We ran rev-vdW-DF2 on NiCp(NO) adsorbed on Si-terminated NiSi2(111) precovered with 5.2 I per nm² (slab cell with a surface area of 1.15 nm²) (remark: an adsorbed state may be short-lived) and found that its r(Ni–N) within the adsorbate is 1.85 Å and its r(N–O) within the adsorbate is 1.21 Å.